With HSE06 ΔSCF on r2SCAN+rVV10 geometries, we obtain for a surface Ga atom (bonded to 4 O; 0.4 Å below the surface's top heavy atom; one of 4 alike) of clean β-Ga2O3(010) surface (remark: its lab check passed, but had no case like this; the surface is metastable, as it has a lower form; its calibration, in a metal, may not carry over) a core-level Ga 2p3/2 binding energy (from the vacuum level, calibrated to one measured line) of 1123.40 eV.